{"formula": "L10 NiPt", "sg": "P4/mmm", "case": "(110) surface, 11.4 Å film", "xc": "vdW-DF-C09", "magnetic moment per atom [μB per atom]": 0.53}
{"formula": "dicobalt boride", "sg": "I4/mcm", "xc": "revPBE", "magnetic moment per atom [μB per atom]": 0.70, "expt.": "saturation moment per atom = 0.507 μB (Al2Cu type, bulk magnetic measurements)"}
{"formula": "CoCuPt2(110) slab", "sg": "Pmmm", "case": "thickness t = 6.5 Å", "xc": "GGA-PBEsol", "magnetic moment per atom [μB per atom]": 0.66}
{"formula": "bcc iron(111) slab", "sg": "Im-3m", "case": "thickness t = 10.5 Å", "xc": "GGA-PBEsol", "magnetic moment per atom [μB per atom]": 2.25}
{"formula": "CoFe(010) slab", "sg": "Cmmm", "case": "thickness t = 8.0 Å", "xc": "GGA-PBEsol", "magnetic moment per atom [μB per atom]": 2.26}
{"formula": "CoCu", "sg": "P2/m", "xc": "GGA-PBE", "magnetic moment per atom [μB per atom]": 0.78}
{"formula": "CoH6VZr2", "sg": "Amm2", "xc": "r²SCAN", "magnetic moment per atom [μB per atom]": 0.22}
{"formula": "Co2Ni(0001) slab", "sg": "P-3m1", "case": "thickness t = 6.0 Å", "xc": "vdW-DF2", "magnetic moment per atom [μB per atom]": 1.33}
{"formula": "orthorhombic chromium arsenide(100) slab", "case": "thickness t = 8.4 Å", "xc": "r²SCAN", "remark": "doubtful: the cells may differ in a second way, such as a distortion that only some of them made, so their differences needn't come from the stated change", "magnetic moment per atom [μB per atom]": 1.51}
{"formula": "OTeV(100) slab", "sg": "Cmmm", "case": "thickness t = 12.8 Å", "xc": "GGA-PBE", "magnetic moment per atom [μB per atom]": 0.39}
{"formula": "L21 Fe2SnTi(110) slab", "case": "thickness t = 6.3 Å", "xc": "DFT-LDA", "magnetic moment per atom [μB per atom]": 0.36}
{"formula": "fcc nickel(111) slab", "case": "thickness t = 16.3 Å", "xc": "GGA-PBE", "magnetic moment per atom [μB per atom]": 0.65}
{"formula": "Co5Ti", "sg": "R32", "xc": "GGA-PBE", "remark": "doubtful", "magnetic moment per atom [μB per atom]": 0.89}
{"formula": "Co2Ni2Pt(11-20) slab", "sg": "R3m", "case": "thickness t = 3.9 Å", "xc": "GGA-PBE", "magnetic moment per atom [μB per atom]": 1.13}
{"formula": "MnPtAs", "sg": "F-43m", "case": "(110) surface, 8.4 Å film", "xc": "GGA-PBE", "magnetic moment per atom [μB per atom]": 1.33}
{"formula": "Fe2MnNi9(0001) slab", "sg": "P-3m1", "case": "thickness t = 18.2 Å", "xc": "GGA-PBEsol", "magnetic moment per atom [μB per atom]": 1.21}
{"formula": "FeCoNi", "case": "(100) film, about 12 Å thick ({0001} on the underlying hexagonal axes), with Mn for the outermost Co", "xc": "DFT-LDA", "remark": "doubtful", "magnetic moment per atom [μB per atom]": 0.55}
{"formula": "Hf2Se6V", "sg": "C2/m", "xc": "PBE+D3(BJ)", "magnetic moment per atom [μB per atom]": 0.13}
{"formula": "Hf2N5Ti2V", "sg": "Imm2", "xc": "r²SCAN", "magnetic moment per atom [μB per atom]": 0.17}
{"formula": "HfTi5Cr2N8", "sg": "I4/mmm", "xc": "SCAN", "remark": "not the ground state", "magnetic moment per atom [μB per atom]": 0.06}
{"formula": "MnTiSb2", "sg": "P-3m1", "case": "(11-20) surface, 8.0 Å film", "xc": "GGA-PBEsol", "magnetic moment per atom [μB per atom]": 1.02}
{"formula": "O6RuSr2Zr", "sg": "C2/m", "xc": "GGA-PBE", "magnetic moment per atom [μB per atom]": 0.20}
{"formula": "CoPd", "sg": "P4/mmm", "xc": "GGA-PBE", "magnetic moment per atom [μB per atom]": 1.11, "expt.": "CoPd (phase not stated): saturation moment per atom = 1.16 μB"}
{"formula": "V3CrO4Br4", "case": "sheet", "xc": "PBE+rVV10L+U", "remark": "doubtful", "magnetic moment per atom [μB per atom]": 0.75}